Q: What does r²SCAN+rVV10 give for a (10-10) slab of ZrNi3Ge2 in P63/mmc (10.3 Å film)?
A: The DOS within ~0.2 eV of EF is 0.702 states/eV per atom.

Task: estimate the DFT-HSE06 result for the (10-11) surface of AlB2-type HfB2 in P6/mmm (10.6 Å film).
Answer: DOS within ~0.2 eV of EF 0.197 states/eV per atom

Task: estimate the DFT-PBEsol result for a (001) slab of Nb3CN2 in Immm (18.8 Å film).
Answer: DOS within ~0.2 eV of EF 0.461 states/eV per atom

Q: What does DFT (LDA) give for a (001) slab of HfTiN2 in I41/amd (8.7 Å film)?
A: The DOS within ~0.2 eV of EF is 0.437 states/eV per atom.

Task: estimate the HSE12s result for a (010) slab of Sc3CoAg2 in Cmmm (13.7 Å film).
Answer: DOS within ~0.2 eV of EF 0.683 states/eV per atom

Task: estimate the v2-sregTM result for TaBSe in R-3m.
Answer: DOS within ~0.2 eV of EF 0.192 states/eV per atom

Q: What does DFT-PBEsol give for a (001) slab of TiTa2Nb6 in C2/m (20.1 Å film)?
A: The DOS within ~0.2 eV of EF is 1.422 states/eV per atom.

Q: What does WC give for a (010) film of HfIn2 (about 14 Å thick)?
A: The DOS within ~0.2 eV of EF is 0.422 states/eV per atom.

Q: What does r²SCAN+D3(BJ)-ATM give for a (001) slab of Sr3AgIn in Cmcm (8.5 Å film)?
A: The DOS within ~0.2 eV of EF is 0.855 states/eV per atom.

Q: What does N12 give for a (100) slab of CaRuCuSi2 in I-4m2 (11.9 Å film)?
A: The DOS within ~0.2 eV of EF is 0.516 states/eV per atom.

Task: estimate the vdW-DF-cx result for a (010) film of Ir2Pt (about 12 Å thick, with Cu for the outermost Ir).
Answer: DOS within ~0.2 eV of EF 1.301 states/eV per atom

Q: What does DFT-r2SCAN give for Mg4NiCu2 in R-3m?
A: The DOS within ~0.2 eV of EF is 0.386 states/eV per atom.

Task: estimate the DFT-HSE06 result for a (110) slab of Ir4Co in I4/m (8.4 Å film).
Answer: DOS within ~0.2 eV of EF 0.539 states/eV per atom, electron spin polarization in an energy window around EF -13.00 % and highest spin moment of any atom 2.306 μ_B

Task: estimate the optPBE-vdW result for the (110) surface of V3PdCu in I4mm (4.2 Å film).
Answer: DOS within ~0.2 eV of EF 1.094 states/eV per atom

Task: estimate the rVV10 result for a 2D sheet of VCl3 in P-31m (1 layer).
Answer: DOS within ~0.2 eV of EF 0.991 states/eV per atom, electron spin polarization in an energy window around EF 100 % and highest spin moment of any atom 1.788 μ_B

Task: estimate the HISS result for a (001) slab of Au3CuIn in P21/c (16.6 Å film) (remark: doubtful).
Answer: DOS within ~0.2 eV of EF 0.214 states/eV per atom

Task: estimate the DFT-PBEsol result for the (100) surface of Sc5AsSe4 in Immm (3.8 Å film).
Answer: DOS within ~0.2 eV of EF 0.934 states/eV per atom

Task: estimate the DFT-r2SCAN result for a (110) slab of Gd2AgZn in P4/mmm (5.1 Å film).
Answer: DOS within ~0.2 eV of EF 0.958 states/eV per atom, electron spin polarization in an energy window around EF 27.30 % and highest spin moment of any atom 7.089 μ_B

Q: What does DFT-PBEsol give for a (100) slab of Zr3W3N4 in C2 (11.8 Å film)?
A: The DOS within ~0.2 eV of EF is 0.493 states/eV per atom.

Q: What does AM05 give for a (100) slab of La2Zn2In in P4/mbm (7.2 Å film)?
A: The DOS within ~0.2 eV of EF is 0.990 states/eV per atom.

Q: What does r²SCAN+D3(BJ) give for a (110) slab of Ti3IrRh2 in P4/mmm (8.2 Å film)?
A: The DOS within ~0.2 eV of EF is 0.723 states/eV per atom.

Task: estimate the DFT-r2SCAN result for the (100) surface of YGe3 in Cmcm (8.0 Å film) (remark: doubtful).
Answer: DOS within ~0.2 eV of EF 0.556 states/eV per atom

Task: estimate the DFT-PBEsol result for a (110) slab of CoPt4Pd in P4/mmm (5.8 Å film).
Answer: DOS within ~0.2 eV of EF 1.477 states/eV per atom, electron spin polarization in an energy window around EF -21.37 % and highest spin moment of any atom 2.131 μ_B

Q: What does DFT-PBEsol give for a (100) slab of LaPdGeP in P4/nmm (6.2 Å film)?
A: The DOS within ~0.2 eV of EF is 0.564 states/eV per atom.